Computed values

Q: What does DFT (LDA) give for O_i[0] in ordered InAs0.75Sb0.25 (space group P1, No. 1) (32-site supercell, all Δμ = 0 relative to the elemental phases) (remark: doubtful: it includes the strain energy of another functional's geometry)?
A: The energy of formation is -1.26 eV.

Q: What does DFT (r2SCAN) give for Vac_Mg[0] (site 1 of 3) in Al1 Mg5 Pt6 (space group Immm, No. 71) (24-site supercell, all Δμ = 0 relative to the elemental phases)?
A: The energy of formation is 2.23 eV.

Task: estimate the hybrid DFT (HSE06) result for Vac_S[0] (site 5 of 6) in Cd2 S6 Se1 Zn5 (space group R3m, No. 160) (42-site supercell, all Δμ = 0 relative to the elemental phases).
Answer: energy of formation 3.51 eV

Task: estimate the mBEEF result for a neutral Mg interstitial in MgZn3Se3Te (space group P3m1) (32-atom cell, from the pure elements) (remark: doubtful: it includes the strain energy of another functional's geometry).
Answer: energy of formation 0.94 eV

Q: What does DFT-PBEsol give for Vac_Ba[0] in Ba2 Cu1 F1 O2 (space group R-3m, No. 166) (42-site supercell, all Δμ = 0 relative to the elemental phases)?
A: The energy of formation is 6.00 eV.

Task: estimate the r2SCAN+D3(BJ)-ATM result for a neutral Be interstitial in BeV2O6 (space group C2) (36-atom cell, from the pure elements) (remark: doubtful: it includes the strain energy of another functional's geometry).
Answer: energy of formation -3.45 eV

Task: estimate the PET-OMat-S (machine-learned potential) result for a neutral S vacancy (site 2 of 4) in TaSn3S8 (space group P2/m) (24-atom cell, from the pure elements) (remark: doubtful: it includes the strain energy of another functional's geometry).
Answer: energy of formation 1.50 eV

Q: What does DFT (r2SCAN) give for H_i[0] in Mo1 N3 Nb1 Zr1 (space group P-3m1, No. 164) (48-site supercell, all Δμ = 0 relative to the elemental phases)?
A: The energy of formation is 0.38 eV.

Task: estimate the r2SCAN+rVV10 result for Ga_Sc[0] in Cu1 Ga2 Sc2 (space group P4/mbm, No. 127) (30-site supercell, all Δμ = 0 relative to the elemental phases).
Answer: energy of formation 1.66 eV

Q: What does DFT (r2SCAN) give for Vac_P[0] (site 3 of 3) in ordered InP0.75Sb0.25 (space group R3m, No. 160) (32-site supercell, all Δμ = 0 relative to the elemental phases)?
A: The energy of formation is 2.15 eV.

Task: estimate the HSE06+D3(BJ) result for a neutral O interstitial in In4Ga4Se7Te (space group Pm) (32-atom cell, from the pure elements) (remark: doubtful: it includes the strain energy of another functional's geometry).
Answer: energy of formation -2.18 eV

Task: estimate the r2SCAN+SOC result for a neutral W vacancy in WMoIrRh (space group Pmmm) (32-atom cell, from the pure elements).
Answer: energy of formation 3.01 eV

Task: estimate the DFT (r2SCAN) result for Vac_C[0] (site 1 of 2) in C3 N6 Sc2 (space group C2/m, No. 12) (33-site supercell, all Δμ = 0 relative to the elemental phases).
Answer: energy of formation 2.85 eV

Q: What does MACE-MPA-0 (machine-learned potential) give for P_i[0] in ordered AlP0.125As0.875 (space group R3, No. 146) (64-site supercell, all Δμ = 0 relative to the elemental phases)?
A: The energy of formation is 1.52 eV.

Q: What does DFT-PBEsol give for a neutral Na-on-Be antisite in NaBeP (space group P63/mmc) (54-atom cell, from the pure elements)?
A: The energy of formation is 2.47 eV.

Task: estimate the r2SCAN+rVV10 result for Vac_N[0] in Cr1 N1 Ti1 (space group P4/nmm, No. 129) (24-site supercell, all Δμ = 0 relative to the elemental phases).
Answer: energy of formation 3.54 eV

Task: estimate the PET-OMat-S (machine-learned potential) result for a neutral Al-on-Cu antisite (next to 8 Cu) in VCu5Al2 (space group Pmmm) (32-atom cell, from the pure elements).
Answer: energy of formation -0.36 eV

Q: What does DFT (r2SCAN) give for Vac_In[0] in As1 Bi1 In2 (space group P-4m2, No. 115) (32-site supercell, all Δμ = 0 relative to the elemental phases)?
A: The energy of formation is 2.13 eV.

Task: estimate the MACE-MPA-0 (machine-learned potential) result for a neutral Hf vacancy (site 1 of 2) in VHfTaC3 (space group P3m1) (48-atom cell, from the pure elements).
Answer: energy of formation 5.57 eV

Task: estimate the SCAN result for P_In[0] in Al2 Ga1 In1 P4 (space group P2221, No. 17) (32-site supercell, all Δμ = 0 relative to the elemental phases) (remark: doubtful: it includes the strain energy of another functional's geometry).
Answer: energy of formation 2.75 eV

Task: estimate the PET-OMAD-S (machine-learned potential) result for Sr_i[0] in Bi2 In1 Sr1 (space group P4/mmm, No. 123) (32-site supercell, all Δμ = 0 relative to the elemental phases).
Answer: energy of formation -0.05 eV

Task: estimate the MACE-MPA-0 (machine-learned potential) result for Zn_Ni[0] in Ni4 Y1 Zn8 (space group C2/m, No. 12) (26-site supercell, all Δμ = 0 relative to the elemental phases).
Answer: energy of formation 0.31 eV

Task: estimate the MS-B86bl result for Al_Zn[0] in Al3 In1 O8 Zn2 (space group R-3m, No. 166) (28-site supercell, all Δμ = 0 relative to the elemental phases) (remark: doubtful: it includes the strain energy of another functional's geometry).
Answer: energy of formation -0.97 eV

Task: estimate the BEEF-vdW result for Pd_Pt[0] (site 1 of 2) in Pd1 Pt4 Ti5 (space group P4/mmm, No. 123) (40-site supercell, all Δμ = 0 relative to the elemental phases) (remark: doubtful: it includes the strain energy of another functional's geometry).
Answer: energy of formation 0.71 eV